Calculated properties

glassy Si0.64Ge0.31P0.05O2.02 | r²SCAN+rVV10 (remark: a learned potential made the glass; the cells have voids) | harmonic specific heat at 100 K: 0.243 J/g·K | harmonic specific heat at 150 K: 0.369 J/g·K | harmonic specific heat at 200 K: 0.473 J/g·K | harmonic specific heat at 250 K: 0.559 J/g·K | harmonic specific heat at 300 K: 0.631 J/g·K | harmonic specific heat at 400 K: 0.739 J/g·K